DFT results

NbSi2 in P6222, In migration by the vacancy mechanism, on Si's site, paired with a vacancy of Si by optB86b-vdW on r2SCAN geometries (remark: the same calculation in r2SCAN missed its lab check) => Q at fixed vacancy concentration 0.64 eV
VN in P-6m2, Mn migration by the vacancy mechanism, on N's site, paired with a vacancy of N by DFT (r2SCAN) (remark: this method missed its lab check; a lower path may be missing) => Q at fixed vacancy concentration 2.88 eV
NbC (niobium monocarbide) in Fm3̄m, cubic, Au diffusion via vacancies, on Nb's site, paired with a vacancy of Nb by PBEsol on r2SCAN geometries (remark: the same calculation in r2SCAN missed its lab check; the ideal crystal is unstable in this method; an upper bound) => Q at fixed vacancy concentration 2.34 eV
MoP (molybdenum phosphide) in P6̄m2, hexagonal, Ga diffusion via vacancies, on Mo's site, paired with a vacancy of Mo by RPBE on r2SCAN geometries (remark: the same calculation in r2SCAN missed its lab check; a structure wasn't relaxed in its final electronic state) => Q at fixed vacancy concentration 3.10 eV
titanium aluminum carbide (Ti₂AlC) in P6₃/mmc, hexagonal, Ni diffusion via vacancies, on Al's site, paired with a vacancy of Al by optB86b-vdW on r2SCAN geometries (remark: the same calculation in r2SCAN missed its lab check; a lower path may be missing) => Q at fixed vacancy concentration 0.66 eV
IrSi (iridium monosilicide) in Pnma, orthorhombic, Pt diffusion via vacancies, on Ir's site, paired with a vacancy of Ir, axes b < a < c by PBEsol on r2SCAN geometries (remark: the same calculation in r2SCAN missed its lab check; an upper bound) => Q at fixed vacancy concentration 3.12 eV
TiB₂ (titanium diboride) in P6/mmm, hexagonal, Ir diffusion via vacancies, on Ti's site, paired with a vacancy of Ti by DFT (r2SCAN) (remark: this method missed its lab check; may not be converged with the cell's size) => Q at fixed vacancy concentration 4.68 eV
HfC (hafnium carbide) in Fm3̄m, cubic, Zn diffusion via vacancies, on Hf's site, paired with a vacancy of Hf by RPBE on r2SCAN geometries (remark: the same calculation in r2SCAN missed its lab check) => Q at fixed vacancy concentration 2.77 eV
Ta₂N (ditantalum nitride) in P3̄1m, trigonal, Cr diffusion via vacancies, on Ta's site, paired with a vacancy of Ta by RPBE on r2SCAN geometries (remark: the same calculation in r2SCAN missed its lab check) => Q at fixed vacancy concentration 2.55 eV
RuSi (ruthenium monosilicide) in Pm3̄m, cubic, Re diffusion via vacancies, on Si's site, paired with a vacancy of Si by DFT (r2SCAN) (remark: this method missed its lab check; may not be converged with the cell's size) => Q at fixed vacancy concentration 2.26 eV
Ni₂Al₃ intermetallic in P3̄m1, trigonal, Ir diffusion via vacancies, on Al's site, paired with a vacancy of Al by PBEsol on r2SCAN geometries (remark: the same calculation in r2SCAN missed its lab check) => Q at fixed vacancy concentration 1.05 eV
Mo3Al in Pm-3n, Ge migration by the vacancy mechanism, starting from Ge on Mo's site and a vacancy of Mo, whose lowest pair has Ge moved to Al's site by DFT (r2SCAN) (remark: this method missed its lab check; an upper bound) => Q at fixed vacancy concentration 1.67 eV
Nb₂N (diniobium nitride) in P3̄1m, trigonal, Ir diffusion via vacancies, on Nb's site, paired with a vacancy of Nb by DFT (r2SCAN) (remark: this method missed its lab check) => Q at fixed vacancy concentration 2.39 eV
Nb4N3 in I4/mmm, Pt migration by the vacancy mechanism, on Nb's site, paired with a vacancy of Nb by PBEsol on r2SCAN geometries (remark: the same calculation in r2SCAN missed its lab check) => Q at fixed vacancy concentration 2.78 eV
TiC (titanium carbide) in Fm3̄m, cubic, Sb diffusion via vacancies, on C's site, paired with a vacancy of C by PBEsol on r2SCAN geometries (remark: the same calculation in r2SCAN missed its lab check) => Q at fixed vacancy concentration 2.73 eV
Al3Sc in Pm-3m, Y migration by the vacancy mechanism, starting from Y on Al's site and a vacancy of Al, whose lowest pair has Y moved to Sc's site by optB86b-vdW on r2SCAN geometries (remark: the same calculation in r2SCAN missed its lab check) => Q at fixed vacancy concentration 0.83 eV
HfN (hafnium nitride) in Fm3̄m, cubic, Ge diffusion via vacancies, on N's site, paired with a vacancy of N by PBEsol on r2SCAN geometries (remark: the same calculation in r2SCAN missed its lab check) => Q at fixed vacancy concentration 3.49 eV
Mo2C in Pbcn, Zn migration by the vacancy mechanism, on Mo's site, paired with a vacancy of Mo, axes a < c < b by PBEsol on r2SCAN geometries (remark: the same calculation in r2SCAN missed its lab check) => Q at fixed vacancy concentration 2.65 eV
PtAl2 in Fm-3m, Li migration by the vacancy mechanism, on Al's site, paired with a vacancy of Al by RPBE on r2SCAN geometries (remark: the same calculation in r2SCAN missed its lab check) => Q at fixed vacancy concentration 0.85 eV
Ti₃SiC₂ (titanium silicon carbide) in P6₃/mmc, hexagonal, Os diffusion via vacancies, on Si's site, paired with a vacancy of Si by DFT (r2SCAN) (remark: this method missed its lab check) => Q at fixed vacancy concentration 0.81 eV
IrO₂ (iridium oxide) in P4₂/mnm, tetragonal, Co diffusion via vacancies, on Ir's site, paired with a vacancy of Ir by DFT (r2SCAN) (remark: this method missed its lab check; a lower path may be missing) => Q at fixed vacancy concentration 4.29 eV